{"compound": "ZrTaCo₄", "space_group": "F-43m, no. 216", "system": "neutral Zr vacancy defect, supercell size: 24 atoms", "method": "GGA-PBEsol", "density of states within about 0.4 eV of the Fermi level [states/eV per atom]": 1.383, "spin polarisation near the Fermi level [%]": -6.77, "net spin moment of the cell [μB]": 2.126, "largest spin moment on one atom [μB]": 0.430}
{"compound": "Nb₃Al₂C", "space_group": "P4₁32, no. 213", "system": "N-on-C substitution, 1/4 substitution", "method": "r²SCAN", "lattice constant a [Å]": 7.080, "mean distance from the doped site to its 6 nearest neighbours [Å]": 2.198, "change in volume per atom [%]": -0.617}